Simulation summary

## Mo2CSi [P63/mmc]
PET-OMAD-S (machine-learned potential) results
average volume per atom: 12.5 Å³/atom

## S3Se3SnW2 [Cm], +1.6% biaxial strain in the (001) plane, other dimensions held
r2SCAN50 results
computed smallest direct gap: 2.517 eV